* B1 NaH, at 300 K: r²SCAN ω at 50% κ_ph accumulation 125 cm^-1, ω at 90% κ_ph accumulation 181 cm^-1
* tetragonal V2Co2GaSb in #122, at 600 K: r²SCAN median mean free path of heat-carrying phonons 36 nm, median v_g (heat carriers) 3.1 km/s, median phonon scattering time for heat-carrying modes 11 ps
* hilgardite-1A (Ca2B5O9Cl·H2O) in #1, free holes: HSE06 + SOC (PF/τ)_max (300 K) 12 ×10¹⁰ W/(m K² s), (PF/τ)_max (600 K) 14 ×10¹⁰ W/(m K² s), (PF/τ)_max (900 K) 12 ×10¹⁰ W/(m K² s)
* trirutile FeTa2O6: r2SCAN+U specific heat capacity at room temperature 0.337 J g⁻¹ K⁻¹